Computed values

With LAK on r²SCAN geometries, we obtain for an O atom (neighbours Ga at 1.82 Å (which has 3 O), Zn at 1.96 Å (4 O), Zn at 2.15 Å (4 O), Zn at 2.26 Å (4 O); 2.37 Å from the defect) at an O vacancy (charge +1; the missing O was bonded to 2 Ga and 1 Zn; nearest metals Ga at 1.7 Å, Ga at 1.8 Å, Zn at 2.2 Å, Zn at 3.0 Å and Ga at 3.0 Å) in amorphous ternary oxide containing gallium and zinc in a mole ratio of 2 to 1 (remark: a learned potential made the glass; this form is never the stable one in HSE06) a local s spin magnetization inside the PAW sphere of 0.004 electrons and a p component of the local spin magnetization in the PAW sphere of 0.055 electrons.